Relaxed structures from a DFT study of an O vacancy near the interface of orthorhombic Hf0.5Zr0.5O2(100) on amorphous Al2O3

They can include metastable forms and reference structures, such as a clean host or a free molecule. Learned potentials proposed many of the starting structures, and made any amorphous part.

A periodic cell (Al54Hf25O180Zr25, charge +2), relaxed in r2SCAN:
284
Lattice="11.3069 0 0 0.0483 11.343 0 0 0 24.4208" pbc="T T T"
O 6.187 1.599 0.068
O 1.404 3.414 0.142
O 7.105 3.971 0.063
O 8.616 6.123 0.147
O 3.611 8.189 0.106
O 7.524 8.693 0.109
O 4.51 10.738 0.068
O 4.686 4.48 0.183
O 8.919 2.164 0.434
O 10.101 10.073 0.374
O 1.874 11.017 0.447
O 11.125 6.46 0.484
Zr 4.141 6.385 1.047
Zr 6.415 11.123 0.968
Zr 1.891 1.667 1.143
Zr 8.855 4.267 1.164
Zr 11.099 8.309 1.249
Hf 5.533 3.052 1.445
Hf 1.072 5.077 1.409
Hf 7.542 7.22 1.513
Hf 3.262 9.738 1.474
Hf 9.863 0.62 1.554
O 3.781 1.817 1.75
O 8.168 10.946 1.947
O 10.657 4.021 2.036
O 1.547 8.63 2.058
O 5.923 6.162 2.22
O 9.438 7.93 2.415
O 0.417 1.133 2.488
O 2.788 5.646 2.513
O 5.088 10.225 2.465
O 7.306 3.415 2.557
O 6.058 1.224 2.687
O 3.864 8.007 2.723
O 1.629 3.4 2.767
O 8.368 5.679 2.787
O 10.56 10.293 2.854
O 0.362 6.43 3.06
O 7.088 8.544 3.099
O 2.638 10.954 3.102
O 9.384 1.778 3.188
O 4.863 3.937 3.2
Zr 4.346 0.647 3.73
Zr 8.799 9.664 3.723
Zr 11.146 2.897 3.784
Zr 2.113 7.438 3.789
Zr 6.581 5.132 3.87
Hf 7.551 1.854 4.077
Hf 3.066 4.091 4.112
Hf 9.879 6.379 4.081
Hf 5.325 8.657 4.095
Hf 0.801 10.899 4.1
O 3.163 2.026 4.61
O 10.001 4.345 4.643
O 0.932 8.863 4.635
O 7.707 11.127 4.612
O 5.435 6.621 4.693
O 0.137 1.282 5.123
O 2.402 5.831 5.12
O 9.206 8.1 5.091
O 4.68 10.398 5.118
O 6.928 3.537 5.186
O 5.793 1.312 5.363
O 1.303 3.556 5.4
O 8.091 5.837 5.38
O 3.548 8.134 5.377
O 10.354 10.374 5.427
O 8.84 2.028 5.815
O 4.338 4.294 5.834
O 11.126 6.569 5.799
O 6.619 8.858 5.802
O 2.082 11.084 5.828
Zr 1.945 1.791 6.408
Zr 8.74 4.088 6.419
Zr 4.217 6.37 6.414
Zr 10.999 8.636 6.406
Zr 6.497 10.913 6.394
Hf 9.973 0.619 6.723
Hf 5.487 2.88 6.748
Hf 0.956 5.147 6.727
Hf 7.75 7.424 6.717
Hf 3.255 9.703 6.746
O 3.781 1.713 7.293
O 10.575 3.987 7.302
O 6.072 6.256 7.252
O 1.532 8.585 7.288
O 8.309 10.825 7.303
O 0.449 1.111 7.737
O 2.724 5.66 7.717
O 7.256 3.41 7.766
O 9.512 7.953 7.763
O 5.046 10.202 7.803
O 6.143 1.156 8.035
O 8.442 5.671 8
O 3.894 7.958 8.003
O 10.644 10.205 8.028
O 1.609 3.388 8.05
O 0.363 6.298 8.445
O 9.393 1.769 8.485
O 4.892 3.973 8.496
O 7.152 8.509 8.463
O 2.68 10.807 8.502
Zr 6.615 5.16 9.029
Zr 2.108 7.392 9.007
Zr 4.385 0.584 9.054
Zr 11.107 2.86 9.058
Zr 8.837 9.723 9.079
Hf 9.866 6.409 9.348
Hf 0.818 10.827 9.299
Hf 7.596 1.861 9.419
Hf 3.091 3.998 9.37
Hf 5.374 8.577 9.411
O 5.355 6.537 9.838
O 3.184 1.961 9.942
O 0.915 8.818 9.913
O 10.101 4.387 10.028
O 7.697 11.178 9.975
O 0.181 1.189 10.317
O 2.415 5.726 10.253
O 7.032 3.594 10.362
O 9.272 8.126 10.423
O 4.722 10.331 10.528
O 8.065 5.886 10.569
O 10.284 10.451 10.628
O 5.731 1.357 10.722
O 1.309 3.463 10.717
O 3.497 8.058 10.667
O 6.756 8.894 11.031
O 8.893 2.032 11.176
O 4.347 4.231 11.232
O 11.109 6.643 11.155
O 2.082 10.906 11.205
Zr 1.868 1.555 11.556
Zr 11.033 8.77 11.64
Zr 8.641 4.159 11.68
Zr 4.076 6.269 11.65
Zr 6.51 10.871 11.704
Hf 0.779 5.083 11.807
Hf 7.852 7.414 11.97
Hf 3.373 9.538 12.105
Hf 9.999 0.619 12.171
Hf 5.311 2.74 12.229
O 5.89 6.835 12.352
O 10.517 4.144 12.692
O 8.426 10.674 12.702
O 3.423 1.946 12.775
O 2.306 5.848 12.779
O 1.471 8.516 12.808
O 0.363 1.635 12.951
O 7.077 3.407 12.974
O 8.332 5.712 13.131
O 9.652 8.077 13.14
O 11.078 10.346 13.119
O 6.102 0.921 13.229
O 5.178 9.792 13.229
O 3.782 7.68 13.402
O 9.396 2.021 13.936
Al 5.579 7.826 13.896
O 7.359 8.244 13.88
O 2.838 10.447 13.893
Al 10.967 2.979 13.994
Al 2.095 7.14 14.064
Al 8.665 9.498 14.067
O 1.414 3.705 14.181
O 4.422 3.749 14.172
Al 1.174 9.882 14.164
Al 2.949 2.754 14.301
Al 7.873 2.759 14.383
O 0.314 6.378 14.525
Al 7.633 5.781 14.748
Al 10.145 7.32 14.741
Al 6.407 0.343 14.847
O 5.887 6.119 14.802
Al 4.192 10.016 14.992
Al 4.473 5.151 15.191
O 7.796 10.576 15.25
O 1.639 8.429 15.31
Al 0.95 4.949 15.439
O 2.781 5.837 15.396
O 9.995 9.016 15.428
O 6.959 1.833 15.529
O 7.971 4.176 15.457
O 5.144 8.536 15.514
O 2.685 1.739 15.608
O 10.727 3.939 15.621
O 0.732 10.918 15.603
O 8.895 6.582 15.771
O 5.118 11.291 15.867
Al 1.879 0.568 16.507
O 3.107 10.161 16.541
Al 9.292 4.083 16.643
Al 10.986 9.938 16.569
Al 8.215 10.311 16.929
O 4.47 4.864 16.954
Al 6.061 8.165 16.988
Al 2.225 8.697 16.956
Al 7.298 2.01 17.213
O 1.205 5.196 17.243
O 9.046 2.393 17.25
O 7.807 8.66 17.335
Al 2.954 5.694 17.413
O 6.607 6.491 17.434
O 9.815 10.928 17.432
O 0.53 1.306 17.607
Al 4.398 11.036 17.556
Al 8.504 6.907 17.684
O 7.327 0.303 17.777
O 3.11 7.425 17.764
O 0.703 9.202 17.836
Al 5.956 4.865 17.912
O 5.28 9.437 17.929
Al 10.152 1.274 18.011
O 6.432 3.196 18.044
O 8.885 5.1 18.026
O 2.851 0.613 18.108
O 10.325 7.105 18.252
Al 0.258 5.834 18.588
O 5.094 0.261 19.108
Al 1.532 1.183 19.05
O 3.134 5.356 19.276
Al 11.294 8.29 19.261
Al 7.049 0.014 19.485
O 1.225 7.011 19.47
Al 4.995 9.279 19.633
O 10.301 2.01 19.685
O 10.87 4.69 19.729
O 5.916 5.006 19.682
O 7.976 6.881 19.711
Al 3.073 7.229 19.73
O 1.74 2.772 19.824
O 3.206 9.265 19.795
Al 9.061 5.156 19.929
O 4.968 7.531 19.881
O 8.796 0.145 20.118
O 9.799 8.954 20.073
Al 3.101 3.908 20.247
O 0.87 11.307 20.173
O 8.223 3.646 20.271
Al 6.312 6.54 20.347
O 6.814 1.6 20.384
O 4.509 2.882 20.355
Al 0.094 3.182 20.415
Al 6.406 3.483 20.449
O 6.465 9.984 20.366
Al 5.025 1.255 20.522
Al 8.685 1.936 20.636
Al 10.31 10.581 20.698
Al 1.993 10.037 20.767
O 0.703 8.908 20.954
Al 8.905 7.73 21.135
O 9.327 6.007 21.527
O 2.994 7.239 21.784
O 2.521 4.336 21.908
O 4.986 0.274 21.959
O 0.213 2.774 22.114
O 6.43 6.268 22.073
O 7.74 8.726 22.053
Al 6.368 10.251 22.13
O 6.335 3.517 22.26
O 2.811 10.162 22.323
O 8.791 2.046 22.38
O 0.455 6.332 22.423
Al 0.26 8.079 22.446
O 10.357 10.604 22.421
O 5.297 8.884 22.543
Al 2.127 5.931 22.636
Al 3.597 8.58 22.819
Al 1.799 3.023 22.897
O 9.856 8.003 22.877
Al 6.597 7.774 23.131
Al 3.65 0.163 23.151
O 2.74 1.624 23.242
Al 10.042 5.985 23.291
Al 10.202 2.471 23.428
Al 6.066 4.973 23.399
Al 8.847 9.59 23.443
O 7.46 10.893 23.379
Al 7.383 2.478 23.458
O 10.019 4.22 23.765
O 0.855 8.947 23.809
Al 0.278 10.692 23.835
O 11.152 1.116 24.26
O 5.917 6.682 24.332
O 2.413 5.85 24.359

A periodic cell (Al54Hf25O180Zr25, charge +1, net moment 1 μB), relaxed in r2SCAN:
284
Lattice="11.3069 0 0 0.0483 11.343 0 0 0 24.4208" pbc="T T T"
O 6.184 1.597 0.081
O 7.102 3.969 0.067
O 8.621 6.115 0.149
O 3.612 8.187 0.108
O 7.535 8.68 0.105
O 4.49 10.759 0.084
O 1.39 3.408 0.152
O 4.686 4.48 0.205
O 10.091 10.069 0.378
O 8.933 2.163 0.458
O 11.126 6.447 0.499
O 1.832 10.995 0.492
Zr 6.416 11.112 0.956
Zr 1.901 1.654 1.139
Zr 4.141 6.387 1.052
Zr 8.863 4.256 1.157
Zr 11.102 8.307 1.237
Hf 1.077 5.068 1.416
Hf 5.535 3.049 1.456
Hf 7.549 7.211 1.507
Hf 3.255 9.734 1.468
Hf 9.865 0.614 1.551
O 3.783 1.817 1.778
O 10.657 4.019 2.049
O 8.167 10.941 1.955
O 1.548 8.606 2.061
O 5.93 6.157 2.222
O 9.445 7.921 2.417
O 0.416 1.132 2.492
O 2.797 5.638 2.523
O 5.09 10.216 2.467
O 7.31 3.41 2.564
O 6.063 1.218 2.695
O 3.867 8 2.727
O 1.633 3.395 2.776
O 8.374 5.671 2.789
O 10.566 10.283 2.857
O 0.372 6.41 3.08
O 7.093 8.537 3.101
O 2.643 10.942 3.114
O 9.389 1.766 3.2
O 4.872 3.933 3.215
Zr 4.35 0.642 3.728
Zr 8.802 9.658 3.716
Zr 11.149 2.89 3.784
Zr 2.117 7.43 3.791
Zr 6.591 5.128 3.869
Hf 7.556 1.848 4.078
Hf 3.071 4.086 4.116
Hf 9.884 6.373 4.078
Hf 5.329 8.654 4.092
Hf 0.804 10.896 4.1
O 3.169 2.02 4.618
O 10.003 4.338 4.649
O 0.94 8.858 4.639
O 7.714 11.119 4.618
O 5.439 6.615 4.693
O 0.144 1.278 5.13
O 2.41 5.826 5.13
O 9.215 8.096 5.093
O 4.688 10.393 5.122
O 6.936 3.533 5.193
O 5.801 1.306 5.367
O 1.31 3.551 5.406
O 8.096 5.834 5.38
O 3.555 8.129 5.38
O 10.365 10.37 5.433
O 8.844 2.021 5.824
O 4.344 4.289 5.84
O 11.13 6.563 5.808
O 6.626 8.851 5.802
O 2.087 11.079 5.834
Zr 1.952 1.786 6.411
Zr 8.75 4.086 6.419
Zr 4.228 6.366 6.414
Zr 11.01 8.632 6.408
Zr 6.509 10.906 6.394
Hf 9.982 0.615 6.727
Hf 5.498 2.877 6.75
Hf 0.967 5.144 6.729
Hf 7.767 7.422 6.716
Hf 3.263 9.698 6.746
O 3.791 1.708 7.294
O 10.587 3.981 7.3
O 6.085 6.253 7.25
O 1.543 8.578 7.292
O 8.321 10.816 7.306
O 0.458 1.106 7.743
O 2.738 5.655 7.723
O 7.268 3.409 7.775
O 9.527 7.948 7.768
O 5.056 10.198 7.805
O 6.155 1.152 8.035
O 8.457 5.671 7.995
O 3.907 7.955 8.006
O 10.654 10.2 8.036
O 1.616 3.387 8.057
O 9.404 1.764 8.487
O 4.901 3.974 8.493
O 0.379 6.289 8.454
O 7.167 8.506 8.459
O 2.69 10.803 8.505
Zr 6.627 5.162 9.024
Zr 2.126 7.386 9.017
Zr 4.395 0.583 9.052
Zr 11.113 2.863 9.061
Zr 8.849 9.714 9.086
Hf 0.828 10.823 9.302
Hf 7.609 1.861 9.421
Hf 3.1 4.01 9.37
Hf 9.888 6.396 9.355
Hf 5.389 8.581 9.409
O 5.369 6.539 9.832
O 3.193 1.968 9.937
O 0.936 8.812 9.918
O 10.069 4.37 9.999
O 7.718 11.18 9.97
O 0.192 1.19 10.322
O 2.437 5.732 10.259
O 7.009 3.588 10.373
O 9.308 8.116 10.427
O 4.744 10.332 10.524
O 8.065 5.894 10.557
O 10.309 10.441 10.638
O 5.741 1.351 10.712
O 1.311 3.478 10.731
O 3.523 8.066 10.676
O 6.793 8.9 11.013
O 8.893 2.026 11.173
O 4.361 4.239 11.222
O 11.13 6.613 11.185
O 2.107 10.912 11.203
Zr 1.887 1.557 11.546
Zr 8.637 4.171 11.667
Zr 4.108 6.279 11.65
Zr 11.069 8.763 11.654
Zr 6.529 10.872 11.703
Hf 0.814 5.065 11.888
Hf 7.89 7.427 11.969
Hf 3.4 9.549 12.117
Hf 10.017 0.621 12.172
Hf 5.35 2.752 12.203
O 5.917 6.851 12.346
O 10.476 4.13 12.668
O 8.451 10.684 12.705
O 3.444 1.974 12.76
O 2.359 5.92 12.761
O 1.511 8.541 12.807
O 0.392 1.638 12.952
O 7.1 3.414 12.977
O 8.343 5.726 13.115
O 9.69 8.094 13.149
O 11.111 10.361 13.132
O 6.131 0.934 13.215
O 5.213 9.806 13.207
O 3.82 7.717 13.444
O 9.421 1.992 13.922
Al 5.633 7.821 13.895
O 7.399 8.266 13.852
O 2.873 10.461 13.904
Al 10.971 2.983 13.959
O 1.39 3.844 13.967
O 4.43 3.817 14.126
Al 2.117 7.173 14.062
Al 8.694 9.518 14.077
Al 2.928 2.886 14.201
Al 1.205 9.921 14.191
Al 7.907 2.745 14.372
O 0.328 6.379 14.485
Al 7.685 5.77 14.749
Al 6.419 0.342 14.838
O 5.937 6.111 14.797
Al 10.19 7.359 14.754
Al 4.226 9.969 14.999
Al 4.495 5.183 15.194
O 1.591 8.438 15.309
O 7.811 10.576 15.264
O 8.06 4.164 15.429
Al 0.977 4.964 15.409
O 2.779 5.833 15.381
O 10.037 9.056 15.433
O 6.987 1.829 15.512
O 5.265 8.54 15.5
O 2.468 2.034 15.569
O 10.797 3.894 15.597
O 0.784 10.977 15.643
O 8.938 6.598 15.758
O 5.096 11.32 15.82
Al 1.744 0.842 16.499
O 3.231 9.981 16.528
Al 9.356 4.045 16.641
Al 11.036 9.962 16.596
O 4.477 4.886 16.949
Al 8.25 10.314 16.949
Al 6.133 8.158 16.989
Al 2.229 8.656 16.961
Al 7.33 2.003 17.198
O 9.084 2.369 17.242
O 1.19 5.207 17.23
O 7.871 8.649 17.337
Al 2.946 5.665 17.445
O 6.657 6.475 17.426
O 9.851 10.934 17.459
Al 4.384 10.992 17.497
O 0.535 1.39 17.728
Al 8.554 6.895 17.689
O 7.348 0.306 17.771
O 3.101 7.388 17.777
O 0.732 9.187 17.843
O 2.841 0.626 17.914
Al 5.966 4.866 17.908
O 5.351 9.418 17.928
O 6.451 3.211 17.964
O 8.953 5.084 18.009
Al 10.158 1.27 18.094
O 10.345 7.122 18.263
Al 0.244 5.824 18.6
O 5.081 0.272 19.019
Al 1.672 1.105 19.139
O 3.121 5.336 19.287
Al 11.339 8.303 19.295
Al 6.955 0.048 19.471
O 1.224 6.982 19.494
Al 4.994 9.235 19.613
O 10.206 2.021 19.739
O 10.862 4.674 19.747
O 5.904 4.98 19.675
O 7.987 6.847 19.713
Al 3.066 7.221 19.749
O 1.713 2.778 19.818
O 3.213 9.227 19.804
Al 9.05 5.124 19.944
O 4.976 7.495 19.878
O 8.722 0.13 20.135
O 9.832 8.933 20.108
O 0.706 11.26 20.107
O 4.482 2.891 20.34
O 8.156 3.648 20.287
Al 3.063 3.895 20.26
Al 6.318 6.505 20.347
O 6.729 1.602 20.379
Al 0.071 3.144 20.409
O 6.418 9.993 20.363
Al 4.761 1.181 20.469
Al 6.325 3.435 20.469
Al 8.596 1.926 20.647
Al 2.035 10.147 20.747
Al 10.27 10.603 20.683
O 0.791 8.915 20.961
Al 8.914 7.713 21.137
O 9.327 5.989 21.539
O 3.023 7.2 21.799
O 2.509 4.314 21.932
O 5.008 0.285 21.975
O 7.745 8.722 22.04
O 0.2 2.746 22.118
O 6.434 6.264 22.078
Al 6.356 10.268 22.119
O 6.282 3.525 22.281
O 8.745 2.046 22.395
O 0.461 6.34 22.433
Al 0.273 8.095 22.423
O 2.802 10.14 22.362
O 10.331 10.581 22.419
Al 2.127 5.916 22.648
O 5.301 8.889 22.559
Al 3.598 8.568 22.811
Al 1.781 2.996 22.906
O 9.865 7.99 22.878
Al 3.655 0.159 23.125
Al 6.6 7.777 23.123
O 2.726 1.609 23.325
Al 10.053 5.985 23.288
Al 7.332 2.487 23.438
Al 10.18 2.458 23.424
Al 6.057 4.98 23.408
Al 8.852 9.585 23.425
O 7.449 10.879 23.392
O 10.021 4.213 23.765
O 0.838 8.937 23.819
Al 0.264 10.681 23.831
O 11.14 1.103 24.25
O 5.917 6.684 24.334
O 2.414 5.844 24.374

A periodic cell (Al54Hf25O180Zr25, charge +2), relaxed in r2SCAN:
284
Lattice="11.3069 0 0 0.0483 11.343 0 0 0 24.4208" pbc="T T T"
O 4.717 10.584 0.039
O 3.616 8.164 0.067
O 7.425 8.608 0.124
O 6.283 1.582 0.183
O 1.578 3.26 0.167
O 8.704 6.123 0.204
O 2.369 0.001 0.276
O 4.713 4.403 0.254
O 9.927 10.085 0.304
O 8.985 2.178 0.403
O 11.242 6.541 0.516
Zr 4.166 6.371 1.048
Zr 6.46 11.085 1.035
Zr 8.909 4.278 1.172
Zr 11.105 8.439 1.171
Zr 2.017 1.663 1.364
Hf 1.103 5.057 1.395
Hf 3.364 9.75 1.442
Hf 9.878 0.614 1.523
Hf 5.604 3.047 1.517
Hf 7.595 7.206 1.543
O 3.915 1.853 1.878
O 10.711 4.006 2.042
O 1.575 8.706 1.971
O 8.226 10.941 2.017
O 5.975 6.159 2.216
O 9.502 7.934 2.394
O 0.405 1.115 2.455
O 2.821 5.616 2.495
O 5.099 10.222 2.518
O 7.37 3.421 2.562
O 3.894 7.994 2.694
O 6.128 1.204 2.766
O 1.662 3.383 2.815
O 8.424 5.67 2.814
O 10.625 10.259 2.775
O 2.642 11.052 3.007
O 0.433 6.363 3.089
O 7.134 8.549 3.113
O 9.415 1.769 3.171
O 4.927 3.96 3.252
Zr 8.857 9.668 3.724
Zr 4.408 0.651 3.783
Zr 11.156 2.898 3.812
Zr 2.138 7.423 3.759
Zr 6.632 5.136 3.894
Hf 7.609 1.84 4.111
Hf 3.113 4.095 4.139
Hf 9.939 6.377 4.082
Hf 5.36 8.639 4.113
Hf 0.838 10.88 4.081
O 3.21 2.032 4.632
O 0.963 8.848 4.595
O 10.035 4.345 4.653
O 5.467 6.614 4.693
O 7.765 11.117 4.652
O 0.183 1.265 5.098
O 2.442 5.838 5.111
O 9.244 8.092 5.084
O 4.712 10.383 5.133
O 6.965 3.53 5.2
O 5.836 1.298 5.397
O 1.336 3.549 5.419
O 8.132 5.832 5.39
O 3.576 8.13 5.358
O 10.393 10.368 5.39
O 8.904 2.034 5.814
O 11.161 6.566 5.806
O 6.644 8.843 5.807
O 2.126 11.068 5.786
O 4.362 4.291 5.858
Zr 1.971 1.78 6.416
Zr 8.763 4.092 6.442
Zr 4.241 6.37 6.422
Zr 11.021 8.626 6.407
Zr 6.529 10.895 6.42
Hf 9.999 0.601 6.726
Hf 0.982 5.138 6.738
Hf 7.781 7.413 6.729
Hf 3.28 9.69 6.747
Hf 5.511 2.874 6.77
O 6.1 6.241 7.248
O 3.804 1.703 7.296
O 10.601 3.987 7.305
O 1.556 8.572 7.27
O 8.343 10.817 7.31
O 0.468 1.097 7.718
O 2.748 5.653 7.712
O 7.283 3.401 7.779
O 9.543 7.942 7.758
O 5.066 10.191 7.811
O 6.163 1.144 8.049
O 8.463 5.666 8.006
O 3.917 7.949 7.992
O 10.668 10.191 8.012
O 1.626 3.377 8.061
O 9.412 1.754 8.48
O 4.909 3.961 8.506
O 0.386 6.28 8.451
O 7.174 8.505 8.456
O 2.691 10.802 8.482
Zr 6.633 5.153 9.039
Zr 2.131 7.377 9.012
Zr 4.402 0.575 9.063
Zr 11.119 2.855 9.065
Zr 8.857 9.708 9.091
Hf 0.836 10.806 9.295
Hf 7.62 1.847 9.436
Hf 3.106 3.991 9.382
Hf 9.899 6.378 9.368
Hf 5.395 8.575 9.412
O 5.37 6.533 9.823
O 3.191 1.952 9.938
O 0.92 8.795 9.9
O 10.074 4.352 10.013
O 7.711 11.164 9.977
O 2.442 5.722 10.243
O 0.197 1.176 10.292
O 7.015 3.577 10.377
O 9.297 8.1 10.412
O 4.736 10.323 10.518
O 8.068 5.877 10.568
O 10.289 10.433 10.621
O 5.736 1.342 10.728
O 1.309 3.466 10.736
O 3.513 8.063 10.651
O 6.785 8.892 11.017
O 8.886 2.011 11.18
O 4.354 4.224 11.235
O 11.121 6.59 11.187
O 2.095 10.892 11.181
Zr 1.868 1.536 11.541
Zr 4.085 6.271 11.634
Zr 11.045 8.746 11.64
Zr 8.627 4.153 11.684
Zr 6.51 10.863 11.714
Hf 0.789 5.034 11.908
Hf 7.869 7.409 11.971
Hf 3.379 9.533 12.108
Hf 9.991 0.595 12.187
Hf 5.323 2.733 12.231
O 5.898 6.836 12.335
O 10.457 4.101 12.696
O 8.421 10.681 12.738
O 3.421 1.938 12.758
O 2.345 5.895 12.753
O 1.482 8.52 12.798
O 0.366 1.62 12.932
O 7.082 3.4 13.006
O 8.321 5.703 13.129
O 9.64 8.077 13.104
O 11.098 10.342 13.087
O 6.106 0.931 13.232
O 5.181 9.801 13.191
O 3.793 7.698 13.388
O 9.405 1.961 13.945
Al 5.586 7.827 13.863
O 7.351 8.255 13.862
O 2.832 10.444 13.899
Al 10.969 2.937 13.983
O 1.372 3.833 13.97
Al 2.098 7.166 14.045
Al 8.629 9.506 14.109
Al 2.871 2.808 14.221
O 4.387 3.738 14.158
Al 1.159 9.901 14.179
Al 7.896 2.723 14.394
O 0.302 6.379 14.462
Al 10.15 7.343 14.699
Al 7.657 5.723 14.76
O 5.901 6.078 14.778
Al 6.37 0.346 14.851
Al 4.146 9.988 15.02
Al 4.444 5.161 15.14
O 1.632 8.441 15.299
O 7.71 10.549 15.297
Al 0.936 4.964 15.397
O 2.753 5.836 15.355
O 10.006 9.035 15.359
O 2.287 1.899 15.496
O 8.056 4.125 15.491
O 5.136 8.516 15.47
O 6.965 1.822 15.551
O 10.796 3.849 15.618
O 0.703 10.942 15.6
O 8.905 6.602 15.718
O 5.04 11.315 15.819
Al 1.806 0.646 16.53
Al 10.897 10.008 16.553
O 3.063 10.184 16.603
Al 9.386 3.942 16.695
O 4.428 4.886 16.903
Al 6.106 8.131 16.91
Al 2.13 8.742 16.974
Al 8.069 10.344 17.015
Al 7.341 1.981 17.231
O 1.153 5.286 17.204
O 6.679 6.462 17.334
O 7.817 8.637 17.324
O 9.076 2.295 17.379
Al 2.911 5.746 17.368
O 9.683 10.928 17.378
Al 4.398 11.05 17.536
Al 8.575 6.889 17.592
O 3.054 7.464 17.712
O 7.035 0.309 17.815
Al 5.933 4.921 17.786
O 0.621 9.28 17.824
O 5.309 9.381 17.82
O 3.089 0.953 17.86
O 0.555 1.07 17.876
O 6.419 3.213 18.02
O 9.009 5.086 17.979
O 10.3 7.213 18.198
Al 10.121 1.115 18.363
Al 0.207 5.941 18.557
Al 1.887 1.351 19.062
O 3.113 5.479 19.23
Al 11.232 8.437 19.293
O 4.908 11.106 19.372
Al 6.54 0.22 19.53
O 5.782 5.024 19.533
O 1.143 7.117 19.484
Al 4.793 9.298 19.471
O 8.993 0.402 19.712
O 1.795 3.035 19.654
Al 2.979 7.28 19.697
O 3.057 9.149 19.718
O 10.322 2.285 19.776
O 10.899 4.839 19.776
O 7.973 6.715 19.759
Al 6.321 3.367 19.915
Al 9.077 5.142 19.926
O 5.03 7.614 19.87
O 9.622 8.795 20.113
O 8.078 3.757 20.242
Al 3.155 4.038 20.189
O 6.849 1.708 20.321
Al 6.267 6.475 20.318
O 4.512 2.932 20.356
Al 0.213 3.324 20.409
O 1.689 0.411 20.457
Al 8.683 2.081 20.567
Al 8.968 10.32 20.699
O 7.133 10.35 20.669
Al 2.087 10.145 20.794
O 0.649 9.136 20.918
Al 8.9 7.513 21.18
O 9.367 5.882 21.627
O 3.035 7.252 21.75
Al 4.824 2.094 21.887
O 2.608 4.413 21.886
O 6.317 6.102 22.037
O 0.362 2.866 22.123
O 7.767 8.472 22.087
O 5.075 0.385 22.153
O 8.824 2.14 22.342
O 2.963 10.097 22.325
Al 6.276 10.412 22.257
O 9.746 10.503 22.253
O 6.075 3.222 22.432
O 0.524 6.456 22.425
Al 0.278 8.2 22.373
O 5.367 8.877 22.432
Al 2.171 5.981 22.62
O 3.27 1.88 22.837
Al 3.688 8.556 22.773
Al 1.957 3.055 22.88
O 9.92 7.956 22.978
Al 6.535 7.666 23.077
Al 3.587 0.112 23.292
Al 10.144 6.031 23.341
Al 10.294 2.534 23.357
Al 6.007 4.874 23.41
Al 11.033 10.725 23.438
Al 7.479 2.417 23.541
Al 8.685 9.432 23.47
O 7.428 10.823 23.512
O 0.753 9.284 23.678
O 10.205 4.257 23.842
O 11.103 1.014 24.08
O 2.454 5.785 24.338
O 5.88 6.588 24.289
O 7.212 3.991 24.405
